{"formula": "Ag2GaLi", "sg": "Fm-3m", "case": "keeping the LiAg2Al lattice", "xc": "DFT-PBEsol", "mean nearest-neighbor separation [Å]": 2.706, "mean bond length between the Ga site and its 8 nearest neighbours [Å]": 2.706}
{"formula": "CuSi2Zn", "sg": "Pmn21", "case": "keeping the CoCuSi2 lattice", "xc": "DFT-PBEsol", "mean nearest-neighbor separation [Å]": 2.337, "mean bond length between the Zn site and its 10 nearest neighbours [Å]": 2.508}